Simulation summary

PBEsol on HSE06 geometries run on alpha-aluminium oxide (R-3c, rhombohedral), Y–N defect pair (Y_Al–N_O), charge 0, spin 1/2, about C1 symmetry, nucleus: Al with 5 O at 1.86 to 2.01 Å and 1 N at 1.99 Å, 1.99 Å from the atom with the most spin (remark: the isotropic part lacks core polarization) finished: ²⁷Al Fermi contact coupling A_iso = -13.1 MHz, axial part b of the aluminum-27 hyperfine interaction (A∥ = A_iso + 2b) = 1.48 MHz
hybrid DFT (HSE06) run on wurtzite aluminium nitride, Ru atom occupying an Al lattice site, charge 0, spin 1/2, about C1 symmetry, nucleus: Al with 4 N at 1.86 to 1.89 Å, 3.21 Å from the atom with the most spin (remark: the isotropic part lacks core polarization) finished: ²⁷Al Fermi contact coupling A_iso = 23.3 MHz, axial part b of the aluminum-27 hyperfine interaction (A∥ = A_iso + 2b) = 1.61 MHz